DFT results

With PET-OMAD-S (machine-learned potential), we obtain for tetragonal CuNi2Ru3 (space group P4mm) (-2.25% biaxial strain in the (001) plane) an average volume per atom of 12 Å3/atom.
Calculations on tetragonal InFeSc2 (space group P4/mmm) with r2SCAN yield an average volume per atom of 19 Å3/atom.
Calculations on monoclinic AlGa2AsSe3 (space group Cm) with HSE06 yield an average volume per atom of 25 Å3/atom.
Calculations on tetragonal NiZr4 (space group I4/mmm) with PBEsol yield an average volume per atom of 20 Å3/atom.